Simulation summary

compound & space group & functional & remark & result \\
\hline
Ag2CaTe2 & P-3m1 & LDA & without LO-TO splitting & maximum zone-center phonon frequency (no LO-TO splitting) 181 cm-1 \\
ScAl4Sb4P & I-4 & r²SCAN & doubtful & CBM effective mass 0.65 m_e \\
SnGa2ZnAs4 & I-42m & r2SCAN50 & - & theoretical band gap Eg 3.08 eV \\
KHCl2 & C2/c & MACE-MPA-0 (machine-learned potential) & doubtful: it relaxed to a cell whose proportions differ from the given one's by over 8% & E_form -1.36 eV/atom \\